DFT results

1. free-standing 2H-WSe₂ monolayer containing Mo_W beside V_Se: r2SCAN+rVV10 (remark: a lower bound, as the guest's own compounds aren't counted; not checked against measurements) formation energy of the neutral defect under W-rich conditions, with μ_Mo referenced to bcc Mo 1.68 eV, formation energy of the neutral defect under Se-rich conditions, with μ_Mo referenced to bcc Mo 0.87 eV